CrO$_2$S$_3$Sb$_2$ (I4/mmm, no. 139) by GGA-PBEsol => bulk modulus K 98 GPa
ordered Ga$_{0.5}$Al$_{0.5}$BSb$_2$ (Pmm2, no. 25), +1% biaxial strain in the (001) plane by HSE => computed energy band gap 0.51 eV
Ge$_2$Pt (Pnnm, no. 58) by HSE => formation energy per atom -0.41 eV per atom
Mg2Cd2HgSe5 (Imm2) by r²SCAN => softest optical mode frequency at q = 0 (negative if unstable) 25.14 1/cm, average ε$_∞$ 5.953, orientationally averaged refractive index in the long-wavelength limit 2.440